Computed values

HSE06 hybrid DFT run on wurtzite gallium nitride (P6₃mc), Rh substituting for Ga (Rh_Ga), charge -1, spin 3/2, about C3v symmetry, nucleus: Ga with 4 N at 1.93 to 1.95 Å, 6.38 Å from the atom with the most spin, mean of 6 alike (remark: the isotropic part lacks core polarization) finished: A_iso(⁶⁹Ga) = 2.06 MHz, b(⁶⁹Ga) (axial hf term, A∥ = a + 2b) = 0.15 MHz
PBEsol on HSE06 geometries run on β-gallium(III) oxide, Li–Cl defect pair (Li_Ga–Cl_O), charge 0, spin 1/2, on the Ga site with 4 O at a mean 1.84 Å and the O site with 3 Ga at a mean 1.91 Å, about C1 symmetry, nucleus: Ga with 6 O at 1.92 to 2.08 Å, 2.0 Å from the atom with the most spin (remark: the isotropic part lacks core polarization) finished: A_iso(⁶⁹Ga) = -53.9 MHz, b(⁶⁹Ga) (axial hf term, A∥ = a + 2b) = -0.39 MHz